We ran HSE on Cs2RbBr3 [P-3m1] and found that its computed min. direct gap is 5.408 eV.
When BAl5N4P2 [P3m1] is calculated with PET-MAD-S 1.6 (machine-learned potential), the modulus of rigidity (Hill average) is 93.68 GPa, the modulus of elasticity (Hill average) is 234.1 GPa, the c11 is 277.8 GPa, the c12 is 85.08 GPa, the c13 is 84.44 GPa and the c33 is 344.8 GPa.
When KF2 [I4/mmm] is calculated with GGA-PBEsol, the mean atomic volume is 16.4 Å³/atom.
We ran LDA (VWN) on L10 NiPd [P4/mmm] and found that its magnetization M is 0.51 Bohr magnetons per atom.
When Ta2Mo3W [Cmmm] is calculated with r²SCAN, the ΔEf is -0.16 eV/atom.
We ran rVV10 on Zr4STe7 [P3m1] and found that its B0 is 34 GPa.
We ran r2SCAN+rVV10 on FePt2Ni [P4/mmm] (under biaxial strain of +1% in the (001) plane, other dimensions fixed) and found that its magnetization M is 1.29 Bohr magnetons per atom.
We ran r²SCAN on Si3CGe2 [I-4m2] (remark: without LO-TO splitting) and found that its highest optical phonon frequency at Γ is 588 cm⁻¹.
When Na3TeF [Pm-3m] is calculated with QSGW, the computed E_gap is 4.89 eV.
When GeSn6C [P3m1] is calculated with BEEF-vdW, the ΔEf is 0.46 eV/atom.
When AuSnIn2 [Pm] is calculated with SevenNet-0 (machine-learned potential), the modulus of rigidity (Hill average) is 7.16 GPa, the modulus of elasticity (Hill average) is 20.46 GPa, the polycrystalline Poisson's ratio ν (Hill average) is 0.429, the polycrystalline longitudinal sound velocity is 2.545 km s⁻¹, the polycrystalline shear wave velocity is 0.899 km s⁻¹ and the ΘD (elastic) is 103.3 K.
We ran rVV10 on GeI2 [P3m1] and found that its minimum optical phonon frequency ω_min at the Γ point (imaginary modes negative) is 16.22 cm⁻¹.